Computed values

1. ScCuGa<sub>2</sub> [No. 63]: PET-OMAD-S (machine-learned potential) lowest optical phonon at the zone centre (negative if imaginary) 89.26 cm⁻¹